DFT results

Task: estimate the transition-state theory on r2SCAN+rVV10 result for the reaction Zr(NMe2)4 → C8H23N4Zr* + H* (by C-H scission; Zr(NMe2)4 = tetrakis(dimethylamido)zirconium) at a full inhibitor layer of butanethiol (bound by BuSH → C4H9* + S* + ½ H2; 2.7 per nm²), less one molecule per cell, on clean (110) surface of tungsten (1.48 nm² periodic slab, gas held at 10 Pa) (remark: not checked against measurements; from a constrained structure, not a true saddle; its electronic state is in doubt; other bonds change too; the top may be a constrained point on the way into the layer; with estimated vibrations).
Answer: Arrhenius activation energy for reaction from the adsorbed state (250 °C) 0.00 eV, log10 of the first-order pre-exponential factor for reaction of the adsorbed species in s⁻¹ at 250 °C 8.0 and log10 k_fwd (k_fwd in s⁻¹, adsorbed reactant) at 250 °C 8.0